Compound & Symmetry & System & Theory & Remark & Result & experiment \\
\hline
3R-MoSe2 & R3m & -1.5% biaxial strain in the (0001) plane & r²SCAN0 & - & theoretical minimum direct band gap 2.934 eV & unstrained MoSe2 (2H, P63/mmc): smallest direct gap 1.6 eV \\
ZrSi5C4Ge2 & R3 & - & HSE06@PBE & - & theoretical band gap E_g 1.0 eV & - \\
Zr3Si3N8 & R3 & biaxially strained by -4.5% in the (0001) plane & MACE-MPA-0 (machine-learned potential) & - & atomic volume 11 Å³/atom & - \\
LaYAl2O6 & Fm-3m & - & HSE06@PBE & - & theoretical band gap E_g 4.9 eV & - \\
In4Te2SeS & P3m1 & ordering with P3m1 symmetry, 25% of pairs unlike & LDA & - & atomic volume 31 Å³/atom & - \\
Au3Ge & Fm-3m & - & r2SCAN & - & ρ 15.42 g/cm^3; mean distance to the closest neighbouring atom 2.852 angstrom; lattice parameter a 6.587 angstrom; average distance from the Ge site to its 8 nearest neighbors 2.852 angstrom & - \\
PdCd3 & Pm-3m & - & PBEsol & - & ρ 10.22 g/cm^3; mean distance to the closest neighbouring atom 2.943 angstrom; lattice parameter a 4.161 angstrom; average distance from the Cd site to its 12 nearest neighbors 2.943 angstrom & - \\
Sn3SiGe4 & P-43m & +1.6% biaxial strain in the (001) plane & PET-MAD-S 1.6 (machine-learned potential) & - & strain energy 3.426 meV/atom; ⟨σ_∥⟩ (tension positive) 1.271 GPa & - \\
MgZnO2 & Pmn2_1 & -2% [010] uniaxial strain & PBE & - & lattice parameter a 3.329 angstrom; length of lattice vector b 5.560 angstrom; cell length c 5.271 angstrom; ρ 4.142 g/cm^3; mean distance to the closest neighbouring atom 1.985 angstrom; distance from oxygen to the closest atom in its first coordination shell 1.980 angstrom & - \\
CoFePt2Ni4 & Pmmm & - & LDA & - & ρ 13.37 g/cm^3; mean distance to the closest neighbouring atom 2.529 angstrom; lattice parameter a 3.581 angstrom; length of lattice vector b 3.582 angstrom; cell length c 7.163 angstrom; average distance from the Co site to its 12 nearest neighbors 2.530 angstrom & - \\
CeMg & Pm-3m & +1.6% [001] uniaxial strain & PBEsol & - & Fermi-surface average of v_F 0.917 10⁵ m/s; strain energy 0.386 meV/atom; applied uniaxial stress (σ > 0 for tension) 0.249 GPa & - \\
MgZnI4 & I4_1/amd & - & PET-MAD-S 1.6 (machine-learned potential) & without LO-TO splitting & highest-frequency Γ mode without LO–TO splitting 119 cm^-1 & - \\